{"formula": "gaseous FeCpEt(CO)2⁻", "case": "doublet, anion of: dicarbonyl(cyclopentadienyl)(ethyl)iron", "xc": "r2SCAN-D4//ωB97X-D3(BJ)", "electronic energy of the quartet relative to the doublet [eV]": 0.79}